DFT results

| Crystal | Space group | Method | Result |
|---|---|---|---|
| PaNiAs | P-6m2, #187 | r2SCAN meta-GGA | average net Bader charge per Pa atom 1.66 e; average net Bader charge per Ni atom -0.62 e; average net Bader charge per As atom -1.04 e |
| C12H9Cl4NO | P-1, #2 | r2SCAN+rVV10 | 2p orbital population per C atom (occupied states) 2.7; carbon 2p band centre (filled states only, valence band top at zero) -4.99 eV; 1s orbital population per H atom (occupied states) 0.6; hydrogen 1s band centre (filled states only, valence band top at zero) -6.27 eV; 2p orbital population per O atom (occupied states) 4.7; oxygen 2p band centre (filled states only, valence band top at zero) -4.96 eV |
| KLa4Te5 | Immm, #71 | r2SCAN+rVV10 | intraband plasma frequency 3.06 eV; √⟨v_F²⟩ 5.19 ×10⁵ m/s; λ × ρ0 28.5 ×10⁻¹⁶ Ω m²; lowest Drude plasma frequency 1.92 eV; largest intraband plasma frequency 3.71 eV; resistivity–mean free path product along the best axis 21.4 ×10⁻¹⁶ Ω m² |
| Cs6O(AsO4)Br | F-43m, #216 | r2SCAN+rVV10 | electron effective mass 0.40 m_e |
| Ag2CdSiTe3S | Cm, #8 | r2SCAN+SOC | r2SCAN Eg w/ SOC 0.69 eV |
| Sr2AcPaN4 | P2/m | r2SCAN meta-GGA | effective mass of electrons at an angle of 5° to the crystallographic a axis 0.41 m_e; electron effective mass in a direction tilted 5 degrees from the perpendicular to the ab plane 0.58 m_e; electron effective mass along [010] 0.66 m_e |
| Ca2Cu2Sn | Immm, #71 | r2SCAN meta-GGA | interband ε2 at 3 eV 7.6; interband ε2 at 5 eV 6.0 |
| La2Sn | I4/mmm | r2SCAN meta-GGA | volume 32 A^3/atom |
| Hf2WIn | P4/mmm, #123 | r2SCAN meta-GGA | DOS at the Fermi level (SOC included) 0.48 per eV per atom |
| CsCaMn2Br8 | P-3, #147 | r2SCAN+U+rVV10 | average net Bader charge per Cs atom 0.87 e; average net Bader charge per Ca atom 1.56 e; average net Bader charge per Mn atom 1.33 e; average net Bader charge per Br atom -0.64 e |
| GeAsTe | Pnna | r2SCAN+rVV10 | electron effective mass along the c axis 0.40 m_e; electron effective mass along a 0.42 m_e; electron effective mass along [010] 2.3 m_e |
| CaLaAgSi3 | Fmmm, #69 | r2SCAN meta-GGA | Vzz(Ca) -0.13 ×10²¹ V/m²; asymmetry parameter of the electric field gradient at Ca 0.49; Ca quadrupolar coupling constant CQ (absolute value) 0.131 MHz; Ca NQR frequency ν_NQR (highest line) 0.027 MHz; Vzz(La) 1.82 ×10²¹ V/m²; asymmetry parameter of the electric field gradient at La 0.57 |
| Cs2Cu3IrF12 | R-3m | r2SCAN+U | magnetization 0.080 T |
| RhPt4Cu4 | I4/mmm, #139 | r2SCAN meta-GGA | DOS at the Fermi level (SOC included) 0.75 per eV per atom; cohesive energy per atom with spin-orbit coupling (SOC) 4.67 eV per atom |
| Ba3Bi2MnO9 | P-3m1, #164 | r2SCAN+U | NN Mn–O separation 1.99 Å; NN Bi–O separation 2.15 Å; NN Ba–O separation 2.94 Å |
| MgRu6As4 | P-6m2 | r2SCAN meta-GGA | ⟨V_Bader⟩(Mg) 6.2 Å³; ⟨V_Bader⟩(Ru) 16.0 Å³; ⟨V_Bader⟩(As) 15.6 Å³ |